Calculated properties

Cl$_3$SrTl in #63 by r2SCAN+rVV10 -> V/N 30.3 Å^3/atom